First-principles data

| crystal | space group | theory | shear elastic modulus [GPa] | Young modulus [GPa] |
|---|---|---|---|---|
| Ni3TeSe | R3 | r2SCAN+rVV10 | 50 | 130 |